{"formula": "an N vacancy with added Cl near the interface of SiO2 on Si3N4", "case": "1.1 Å into the amorphous SiO2 from interface 1", "xc": "TASK", "remark": "one site in one model; shallow levels aren't counted", "stable charge q with the Fermi energy at the amorphous Si3N4 conduction-band edge [e]": 0.00}